At the r2SCAN meta-GGA level, TiVS₂ in P3̄m1 (no spin) shows a formation energy of -1.29 eV atom⁻¹.
At the r2SCAN meta-GGA level, Pb₆Cu₂Sn₂Se₉ in C2/m shows a formation energy of -0.51 eV atom⁻¹.